[DFT-PBEsol] cobalt (P6_3/mmc), unsupported nanowire of diameter 1.52 nm with its axis along [2-1-10], made, 43 atoms per repeat, 300 K, current along the wire, by projection on atomic spheres (remark: a lower magnetic state may have been missed): G_undercoordinated/G_total (ballistic) = 52.0 %